According to rev-vdW-DF2, MoVSi₄ (No. 22) (remark: doubtful: it includes the strain energy of another functional's geometry) has an enthalpy of formation of -0.37 eV per atom. According to DFT-PBE, Mn₆Sr₂Si₅ (No. 139) has an enthalpy of formation of -0.25 eV per atom. At the DFT-r2SCAN level, ordered Mo₀.₅W₀.₅Se₂ (No. 187) (remark: doubtful: it includes the strain energy of another functional's geometry) shows an enthalpy of formation of -0.66 eV per atom. At the PBE+U level, Cr₂AuLi₃O₆ (No. 12) shows an enthalpy of formation of -1.86 eV per atom. According to DFT-PBE, BiAgSr (No. 194) has an enthalpy of formation of -0.62 eV per atom. According to DFT-PBEsol, Zn2SSe (R-3m) has an enthalpy of formation of -0.46 eV per atom. According to DFT-PBEsol, PbSnBa₂O₆ (No. 123) has an enthalpy of formation of -2.02 eV per atom. According to PET-MAD-S 1.6 (machine-learned potential), ordered Si₂.₅Ge₀.₅N₄ (No. 9) has an enthalpy of formation of -1.12 eV per atom. At the MACE-MPA-0 (machine-learned potential) level, ordered Mg₀.₂₅Zn₀.₇₅S (No. 25) shows an enthalpy of formation of -0.96 eV per atom. According to DFT-r2SCAN, PdCo2Ni (P4/mmm) (remark: doubtful: it includes the strain energy of another functional's geometry) has an enthalpy of formation of 0.06 eV per atom. At the PBE+D3(BJ) level, Sc₃BiSeTe₅ (No. 8) shows an enthalpy of formation of -0.90 eV per atom. According to DFT-PBEsol, ordered Hf₀.₅Zr₀.₂₅Ti₀.₂₅N (No. 8) has an enthalpy of formation of -1.95 eV per atom. According to revTPSS, CuPt-type GaAs₀.₅Sb₀.₅ (remark: doubtful: it includes the strain energy of another functional's geometry) has an enthalpy of formation of -0.17 eV per atom. According to DFT-PBEsol, ordered Ba₀.₅Sr₀.₅ZrO₃ (No. 123) (remark: doubtful: it includes the strain energy of another functional's geometry) has an enthalpy of formation of -3.39 eV per atom. According to PBE+U, Mn₃CrCu₄O₈ (No. 166) has an enthalpy of formation of -1.58 eV per atom. According to TPSS, V₃S₂ (No. 155) has an enthalpy of formation of -0.45 eV per atom.